First-principles data

amorphous Si3N4 functionalized with NH2 (4.3/nm²) and NH (4.3/nm²), etch step (*N)3Si(NH2) + HF(g) → (*N)3SiF + NH3(g) (HF replacing NH2), Si center with Si-N distances of 1.72, 1.75, 1.77 and 1.77 Å before reaction, 1.72 Å bond cleaved, 1.16 nm² simulation cell; transition-state theory on RPBE//r2SCAN+rVV10 (remark: r2SCAN+rVV10 missed its lab check on barriers; its edge-sharing tetrahedra may be unusually reactive; one patch of a glass that a learned potential made; one site of one small amorphous model; the surface is metastable, as it has a lower form); base-10 logarithm of the reaction rate in s⁻¹ per unoccupied site, starting from the gaseous reactant at 1 Torr and 250 °C -4.0; base-10 logarithm of the reaction rate in s⁻¹ per unoccupied site, starting from the gaseous reactant at 1 Torr and 600 °C -1.6; log₁₀ of the surface reaction rate constant k (s⁻¹) from the adsorbed state at 25 °C -8.5; log₁₀ of the surface reaction rate constant k (s⁻¹) from the adsorbed state at 250 °C 0.4; log₁₀ of the surface reaction rate constant k (s⁻¹) from the adsorbed state at 600 °C 5.1
YAuIn (space group P-62m, #189), at the r2SCAN equilibrium geometry; LAK; (ρ₀λ)_a, constant mean free path 68.4 ×10⁻¹⁶ Ω m²; resistivity–mean free path product for transport along c, constant-λ approximation 10.7 ×10⁻¹⁶ Ω m²; product of bulk resistivity and electron mean free path ρ_0λ (constant λ, conductivity averaged over directions) 24.4 ×10⁻¹⁶ Ω m²
polar orthorhombic Hf0.5Zr0.5O2 (space group Pca2_1) with 3.12% of the cations replaced by Gd and 1.56% of the anions replaced by F, stress-free boundary conditions, one quasirandom Zr16Hf15GdO63F simulation cell, whole-cell polarization switching that swaps polar and spacer layers; DFT (PBEsol) (remark: the same calculation in r2SCAN+rVV10 missed its lab check; another path to the same state is lower; real films switch at far lower fields); theoretical intrinsic coercivity from the steepest slope of the polarization-reversal path, forward 16.0 MV/cm; intrinsic coercive field from the maximum slope of the switching path, backward 13.7 MV/cm
adsorbate-free W (110) facet, Cl atom (in ClSi; bonded to Si) of reacted Si2Cl6 (split into ClSi (on W), Cl2Si (on W) and 3 × Cl (on W)), areal coverage of 0.88 per square nanometer; RPBE ΔSCF on r2SCAN+rVV10 geometries (remark: not checked against measurements; other products may be lower); Cl 2p3/2 BE shift (after adding the work function of the surface without adsorbates, reference: Cl attached to Si in Si2Cl6 vapor) -2.62 eV
one Al atom on a substrate-free 1T-ZrS2 single layer with an isolated S vacancy in the upper atomic plane of S, saddle-point geometry for through-sheet diffusion; r2SCAN+rVV10; z coordinate relative to the sheet's mid-plane -0.02 angstrom; net atomic charge of Al from Bader analysis 1.16 e; local magnetic moment on the Al atom from Hirshfeld partitioning 0.00 μ_B; M_tot 1 μ_B; nearest-neighbour Al–S distance 2.38 angstrom; nearest-neighbour Al–Zr distance 2.62 angstrom
isolated neutral Mo–Cs diatomic system, lowest-energy state found, zero impact parameter, as a function of c.m. collision energy; scalar-relativistic r2SCAN (remark: not checked against measurements); r_min at 1000 eV 0.714 angstrom; r_min at 3000 eV 0.512 angstrom
amorphous InGaZnO4 with 6.9 OH per nm², tricarbonyl(trimethylenemethane)ruthenium adsorbed on a full inhibitor layer of (dimethylamino)trimethylsilane (bound by SiMe3(NMe2) + H* → SiC3H9* + C2H7N; 3.4 per nm²), less one molecule per cell,, 1.16 nm² cell; r2SCAN+rVV10 (remark: not checked against measurements; one patch of a glass that a learned potential made; the slab has a lower form); molecular E_ads, negative for exothermic adsorption -0.61 eV
V_O defect in the interface region of a-Al2O3 on a-In3GaZn2O8, 1.7 Å into the amorphous In3GaZn2O8 from interface 2, total charge 0, reaction: the O vacancy + H2 → 2 H on its cations; r2SCAN+rVV10 + transition-state theory with a kT/h prefactor (remark: one path at one site in one model; an end point may not be fully relaxed; not checked against measurements); order of magnitude, log10(k/s⁻¹), of the forward rate with zero-point vibrational energy correction at 125 °C -0.2; order of magnitude, log10(k/s⁻¹), of the forward rate with zero-point vibrational energy correction at 400 °C 5.4; zero-point-corrected log10 of the reverse reaction rate in s⁻¹ at 125 °C -0.1; zero-point-corrected log10 of the reverse reaction rate in s⁻¹ at 400 °C 5.5
α-cristobalite SiO2(101) surface with 4.9 single silanol groups per nm², Cl atom (bonded to 2 Al) of intact adsorbed Al2Cl6, areal coverage of 0.61 per square nanometer; r2SCAN ΔSCF on r2SCAN+rVV10 geometries (remark: its lab check passed, but had no case like this; partly dissociated, with a bond stretched by over 18%; at best metastable, as a reacted form is lower); E_B(Cl 2p3/2) (adsorbate-free surface E_vac = 0, calibrated to one experimental line) 206.19 eV
a free-standing (001) film of 4 cation layers cut from monoclinic (P21/c) ZrO2, with 2 H2O taken up on each face per 27 Å² cell; r2SCAN+rVV10 (remark: not checked against measurements); surface excess stress parallel to the cell edge of length 5.13 Å (positive values indicate tension) 0.10 N/m; surface stress ⊥ 5.13 Å cell edge (+ tensile, − compressive) 1.43 N/m; absolute shear surface stress along the 5.13 Å lattice vector 0.55 N/m
the gas-phase dissociation Si2H4 → SiH2 + SiH2, parent molecule: disilene; PBE0-D3(BJ)//ωB97X-D3(BJ) (remark: not checked against measurements); bond cleavage energy at 0 K 2.82 eV
the reaction AlH(CH3)Cl* → AlHCl* + CH3* on Al/Ir-terminated IrAl(110); optB88-vdW//rev-vdW-DF2 (remark: this method puts whole depositions too far uphill; a bond is so stretched that an adsorbate may be little more than its pieces); ΔE of reaction with adsorbates at infinite separation 0.16 eV
H transfer to the surface (H2O* → OH* + H*) on the Si-terminated (112) slab of tetragonal MoSi2 with a preadsorbed O layer of 7.3 atoms nm⁻², 1.24 nm² of surface per periodic cell; harmonic transition-state theory on RPBE//rev-vdW-DF2 (remark: the layer has a lower arrangement that the search missed; the barrier may be too high, as the path starts above the reactants' lowest state; the surface itself rearranges; counts from the reactant's rearranged layer; the top may be too high, as its layer is in a higher form than the reactant's; may include a further rebuilding of the surface; any barrier to entering the layer is left out); log₁₀ of the reaction probability per gas-surface collision at 300 °C, without blocking by the layer -6.8
NiSi2 (nickel disilicide), close-packed A-step edge (square microfacet) on the (111) face, fluorite-type, stepped (112) surface, no reconstruction, full Si-Ni-Si terrace termination, terrace width = 8.8 Å, step height = 1 layer, minimum-energy edge (PBEsol, mid-range μ), CN_min = 5 (Si), stoichiometric, values for Si with CN = 9 (r_cut = 2.80 Å); DFT (PBEsol); outward displacement from the bulk position normal to the vicinal surface 0.07 angstrom; average change from bulk in the lengths of bonds to neighboring atoms -0.3 %
the reaction Ni(EtCp)2* → Ni(cyclo[C(CHCH3)CHCHCHCH])(EtCp)* + H* on Al/Ni-terminated NiAl(110) precovered with 12.2 Al per nm², 1.64 nm² cell; harmonic transition-state theory on r2SCAN+rVV10//rev-vdW-DF2 (remark: the same calculation in rev-vdW-DF2 missed its lab check on clean surfaces' barriers; may be too fast, as any rise to the separated fragments isn't counted); log10 k_fwd (s⁻¹) at 200 °C 3.2; log10 k_fwd (s⁻¹) at 300 °C 4.9; log10 k_fwd (s⁻¹) at 400 °C 6.1; log10 of the reaction probability per gas-surface collision at 300 °C -3.3
a single Ir adatom on Mo(110) under 3% of biaxial compression; r2SCAN+rVV10 (remark: this method missed its lab check on metal adatoms); E_ads (vs. isolated atom, negative = bound) -7.377 eV